NHN on the (100) surface of iridium by rev-vdW-DF2 -> adsorbate net charge from Bader charge analysis -0.72 e, work function change upon adsorption at one adsorbate per 1.19 nm² -0.35 eV, highest-frequency harmonic mode of the adsorbate 3336 cm^-1
bare Si(100), with buckled dimers (p(2×2)), reaction SiH3(NiPr2) → SiH3* + NiPr2* (dissociative adsorption), 1.18 nm² cell by rev-vdW-DF2//r2SCAN+rVV10 (remark: not checked against measurements) -> E_ads before reaction (negative = bound) -1.24 eV, ΔE_rxn relative to the separated reactants, best site found -2.53 eV
amorphous In-Ga oxide (In:Ga = 1:2), Ga atom (bonded to 5 O; to 4 O without the defect; 2.60 Å from the defect) at interstitial H (charge +1; as a hydroxyl; nearest metals Ga at 2.5 Å, In at 2.6 Å, Ga at 2.6 Å, In at 2.7 Å and In at 2.9 Å) by r2SCAN meta-GGA (remark: not checked against measurements; a learned potential made the glass; without the cell's charged background, about 0.2 eV higher per unit of positive charge; with the core hole its sign may differ) -> initial-state ΔBE(Ga 1s) vs. the Ga mean in the defect-free film 0.10 eV, defect-induced initial-state shift in the Ga 1s binding energy of the same atom 0.06 eV
4H-SiC (P63mc), substitutional magnesium impurity at the silicon site next to a substitutional arsenic impurity at the silicon site, 4H polytype, charge -1, C1 symmetry, local vibrational mode: the 3rd highest of 5, mostly of atoms other than the defect's Mg, in a phonon gap by r2SCAN meta-GGA (remark: the structure may be metastable in r2SCAN) -> kinetic energy fraction of the mode localized on a C neighbor at 2.09 Å from the defect Mg 0.36, kinetic energy fraction of the mode localized on a C neighbor at 2.07 Å from the defect Mg 0.17, fraction of the mode's kinetic energy localized on the defect's Mg atom 0.02
Al2Pt (Fm-3m), vacancy-assisted beryllium migration, on Al's site, paired with a vacancy of Al by PBEsol on r2SCAN geometries (remark: the same calculation in r2SCAN missed its lab check) -> activation energy of diffusion at a fixed vacancy concentration 0.86 eV
reaction CoH(PF3)4* → CoH(PF3)3* + PF3* on the Co/Si termination of CoSi(100) precovered by N(CH3)2 at 2.6 per nm², 1.56 nm² cell by harmonic transition-state theory on r2SCAN+rVV10//rev-vdW-DF2 (remark: the same calculation in rev-vdW-DF2 missed its lab check on clean surfaces' barriers; it may split as it lands; the energy of spin polarization is rev-vdW-DF2's; only an estimate, as no saddle converged; the slab's lower magnetic state isn't used; may be too fast, as any rise to the separated fragments isn't counted) -> decadic logarithm of the forward rate coefficient in s⁻¹ at 200 °C 2.1, decadic logarithm of the forward rate coefficient in s⁻¹ at 300 °C 3.7, decadic logarithm of the forward rate coefficient in s⁻¹ at 400 °C 4.8
clean Cu(110), surface Cu atom (bonded to 2 H and 7 Cu; 0.2 Å above the adsorbate-free surface's top heavy atom) beside the adsorbed product of the step H2 → H* + H* (H2 dissociates at a bond to H), coverage 0.93 per nm² by PBEsol ΔSCF on r2SCAN+rVV10 geometries (remark: the product may have lower forms) -> Cu 2p3/2 binding energy (referenced to the Fermi level, calibrated to one measured line) 932.72 eV, Cu 2p3/2 core-level shift with respect to the substrate line -0.09 eV
the aqueous cleavage of the Hf-O bond of Hf(OH)3-OSi(OH)3 (a cluster model of a silicate of Hf) by acid hydrolysis with H3O⁺, 3 further explicit waters, etchant at 1 mol/L, hydrolysis by r2SCAN-D4/SMD//B3LYP-D4 (remark: this method missed its lab check; includes the metal's uptake of water; the metal may hold too few waters; forms with a further bridge, which can be much lower, were left out) -> transition-state Gibbs energy with respect to the separated reactants (Hf–O scission, 25 °C) -8.4 kJ/mol
AlN, substitutional germanium impurity at the aluminum site next to a substitutional beryllium impurity at the aluminum site, charge -1, spin 1/2, about Cs symmetry, nucleus: Al with 4 N at 1.89 to 1.91 Å, 2.94 Å from the atom with the most spin, mean of 2 alike, the lower in isotropic coupling's size of 2 such by DD-PBE0 on HSE06 geometries (remark: this charge is never the stable one; the isotropic part lacks core polarization) -> isotropic ²⁷Al HFCC -8.32 MHz, b(²⁷Al) = (A∥ − A_iso)/2 0.32 MHz
rearranged NH2- and NH-terminated amorphous Si3N4 surface at an adsorbed HCl coverage of 1.7 nm⁻², 1.16 nm² cell by r2SCAN+rVV10 (remark: a rebuilt layer, which a real surface needn't reach; one patch of a glass that a learned potential made; the starting surface has a lower form) -> Bader charge state (average net charge) of newly added H attached to 1 N 0.39 e
surface reaction Si3H8* + Br* ⟶ SiH3SiH2SiH2* + HBr* over Si-terminated NbSi2(10-12) with 6.5 nm⁻² of preadsorbed Br, 1.53 nm² cell by harmonic transition-state theory on r2SCAN+rVV10//rev-vdW-DF2 (remark: the same calculation in rev-vdW-DF2 missed its lab check on clean surfaces' barriers; the surface itself rearranges; an adsorbed state may be short-lived; the layer rearranges into a higher form than its reference, and a lower one may exist; only an estimate, as no saddle converged) -> log10 of the forward rate constant in s⁻¹ at 200 °C, per site at unit coverages -11.4, log10 of the forward rate constant in s⁻¹ at 300 °C, per site at unit coverages -7.4, log10 of the forward rate constant in s⁻¹ at 400 °C, per site at unit coverages -4.6, log₁₀(k_−1/s⁻¹), reverse step, per site with θ = 1 for each reacting adsorbate, T = 300 °C -2.8
Ti occupying a Si site at the coincidence-site-lattice Σ5 (310)[001] symmetric tilt boundary in fluorite NiSi2, one solute atom per 0.92 nm² by r2SCAN meta-GGA (remark: not checked against measurements; the solute relaxes over 1 Å off that site) -> solute binding energy at the most stable site relative to a substitutional site in bulk NiSi2, negative if bound -0.72 eV
thermal ALD cycle WOCl4 / purge / H2 / purge for W on W(110), doses: 10 Pa for 2 s then 100 Pa for 10 s, with 5 s purges by a mean-field microkinetic model on optB88-vdW//rev-vdW-DF2 (worse than guessing on published processes) (remark: this model missed its lab check; depends on steps whose barriers are unknown; no growth of W; that may be false, as this functional puts deposition too far uphill) -> net W deposition per ALD cycle at 100 °C 0.00 atoms/nm², net W deposition per ALD cycle at 200 °C 0.00 atoms/nm², net W deposition per ALD cycle at 300 °C 0.00 atoms/nm²
ordered Hf0.5Zr0.5O2 (Pc), oxygen-site vacancy next to a substitutional lanthanum impurity at the hafnium site, polar orthorhombic phase, Hf and Zr in alternate (001) planes, charge 0, spin 1/2, on the O site with 2 Hf and 1 Zr at a mean 2.11 Å, about C1 symmetry, nucleus: Hf with 6 O at 2.03 to 2.22 Å, 3.6 Å from the atom with the most spin by PBEsol on HSE06 geometries (remark: the isotropic part lacks core polarization) -> Hf-177 isotropic HFCC 58.3 MHz, ¹⁷⁷Hf anisotropic hyperfine parameter b (A∥ = a + 2b) 8.46 MHz
amorphous In-Ga-Zn oxide (In:Ga:Zn = 2:3:1), O atom (bonded to 2 In, 1 Ga and 1 Zn at 1.97 to 2.41 Å), defect-free, quenched sample 4 by r2SCAN meta-GGA (remark: such values missed their lab check; a learned potential made the glass) -> ¹⁷O quadrupolar coupling constant C_Q 5.65 MHz, ηQ 0.23
zinc-blende GaAs (F-43m), Se on As's site next to a vacancy of As, net spin 1 μB at charge -1 and 0 μB at charge -2, in a metastable form at charge -1 by HSE06 + one-dimensional multiphonon theory (remark: one charge is never the lowest (negative U); the same atoms are lower as another defect; it has rearranged away from the named sites; other routes probably dominate; depends on where the coupling is taken; such values missed their lab check badly, and real capture can be far faster) -> direct multiphonon-emission cross section for conduction-band electron capture at 300 K, q = -1 1e-23 cm², direct multiphonon-emission cross section for conduction-band electron capture at 450 K, q = -1 8.9e-23 cm², electron capture coefficient Cn at 300 K by direct multiphonon capture, initial charge state -1 4.9e-16 cm³/s, activation energy of the electron capture cross-section near 300 K, charge state -1 0.16 eV